## a-InGaZnO4 obtained at a quenching rate of 270 K ps⁻¹, O atom (bonded to 3 In and 1 Zn; 2.94 Å from the defect) at an O vacancy holding one H (charge -1; as H on metal; the missing O was bonded to 2 In and 2 Zn; nearest metals Zn at 1.9 Å, In at 2.0 Å, In at 2.5 Å, Zn at 2.8 Å and In at 3.5 Å)
r²SCAN results
remark: not checked against measurements; a learned potential made the glass; metals trap two of the electrons, and in HSE06 such forms are almost never as stable as charge +1; includes a lasting rearrangement of the glass; without the cell's charged background, about 0.2 eV higher per unit of positive charge; with the core hole its sign may differ
initial-state contribution to the O 1s binding energy shift from the average over O atoms in the defect-free film: -0.39 eV
initial-state chemical shift of the O 1s XPS binding energy from the same atom's defect-free value: -0.34 eV